Calculated properties

| Crystal | Symmetry | Method | Volume [Å3/atom] |
|---|---|---|---|
| MgTiFe4 | F-43m | DFT (LDA) | 11.9 |